DFT results

r2SCAN on PBEsol geometries run on Pd₂Si (P-62m), Si randomly substituted for Pd, 3.2 per 100 lattice sites, or 5% of the Pd sites (remark: a cell changed shape, which a film might not allow) finished: estimated relative weight of Si states in the Fermi-level PDOS = 19 %, estimated relative weight of Pd states in the Fermi-level PDOS = 80 %
r2SCAN on PBEsol geometries run on AlRu (Pm-3m), Mo randomly substituted for Al, 11.8 per 100 lattice sites, or 24% of the Al sites finished: estimated relative weight of Ru states in the Fermi-level PDOS = 86 %, estimated relative weight of Al states in the Fermi-level PDOS = 1 %, estimated relative weight of Mo states in the Fermi-level PDOS = 14 %